Within r2SCAN, C3O2W4 (R-3m) is found to have a magnetic moment of 0.00 μB per atom.
The (311) surface of HfZr2 (Cmcm) was studied in r2SCAN, where its surface formation energy equals 1.82 J m⁻².
As24Co7Mn (R-3) was studied in HSE06, where its calculated bandgap energy equals 0.00 eV.
HgIr2S5 (C2/m) was studied in G0W0@r²SCAN (with r²SCAN's spin-orbit coupling added), where its calculated spin-orbit-corrected G0W0 minimum direct gap equals 0.76 eV and its calculated G₀W₀+SOC gap difference E_g(direct) − E_g(fundamental) equals 0.00 eV.
Within r2SCAN, the (210) surface of Li3Sn (Fm-3m) is found to have a work function of 3.40 eV.
Hf2N4NaTa (P63/mmc) was studied in r2SCAN, where its mean atomic volume equals 11.9 A^3/atom.
Within r2SCAN, CoLaY (Immm) is found to have a bulk elastic modulus of 31 GPa.
Within HSE06, Ba12HfO20 (I4/mmm) is found to have a calculated bandgap energy of 3.17 eV.
Ge7O16Po (P2) was studied in HSE06, where its calculated bandgap energy equals 4.36 eV.
Within r2SCAN, O8Te2Zr (P21) (ISPIN = 1) is found to have a formation energy from the elements of -1.66 eV per atom.
Within RPBE, the (0001) surface of AsS4Zr3 (R-3m) is found to have an adsorption energy of atomic oxygen at the GGA-RPBE level of 0.52 eV.
CsPt8Si8 (P422) was studied in r2SCAN, where its bulk elastic modulus equals 130 GPa.
Within the study of adsorption in HSE06 (starting from r²SCAN's structures), the (121) surface of Cu4Ge (I4/m) is found to have a H adsorption energy (HSE06) of -0.37 eV, a S adsorption energy (HSE06) of -0.88 eV and an E_ads(H) − E_ads(S) (HSE06) of 0.51 eV.
AgAuO4Sc2 (P2/m) was studied in r²SCAN+rVV10, where its formation energy from the elements equals -2.51 eV per atom.
Within r²SCAN+U, Ba2FFe2LaO6 (P4/nmm) is found to have a mean atomic volume of 14.2 A^3/atom.
Mg11CdP4N4 (Cm) was studied in r2SCAN, where its theoretical density equals 3.16 g/cc and its cohesive energy per atom equals 3.43 eV per atom.
N2Te3Y4 (Pnna) was studied in r2SCAN, where its formation energy from the elements equals -1.82 eV per atom.
C8Cl8KSc8Ta4 (R-3m) was studied in r2SCAN, where its theoretical density equals 4.92 g/cc, its decomposition energy (negative if stable) equals -36 meV/atom, its cohesive energy per atom equals 6.25 eV per atom and its electronic DOS g(E_F) equals 0.16 per eV per atom.
Within PBEsol, C2TaTh (Pnma) is found to have a shear elastic modulus of 122 GPa and a modulus of elasticity of 309 GPa.
KMn2O12P3 (P213) was studied in r²SCAN+U, where its formation energy from the elements equals -2.26 eV per atom.
Within r2SCAN, the (312) surface of AgCu4I5 (I-4) is found to have a surface formation energy of 0.12 J m⁻².
stibioclaudetite (AsO3Sb) was studied in HSE06, where its calculated minimum direct band gap equals 4.59 eV.
AgIn3Se5 (Cm) was studied in r²SCAN+rVV10, where its bulk elastic modulus equals 36 GPa.
Within r2SCAN, Zr7N8 (P-3m1) is found to have a mean atomic volume of 12.8 A^3/atom.